Simulation summary

According to DFT-r2SCAN, cobalt disilicide (CoSi₂) [Fm-3m] (cubic fluorite phase, [110] tensile loading, zero lateral and shear stresses) (remark: past the first instability in r2SCAN) has a Co-Si bond length (most elongated bond of this type) under a tensile strain of 15% of 2.477 Å, a Co-Si bond length (most elongated bond of this type) under a tensile strain of 16.2% of 2.495 Å, a Co-Si bond length (most elongated bond of this type) under a tensile strain of 16.9% of 2.504 Å, a Co-Si bond length (most elongated bond of this type) under a tensile strain of 17.2% of 2.509 Å and a Co-Si bond length (most elongated bond of this type) under a tensile strain of 17.5% of 2.511 Å.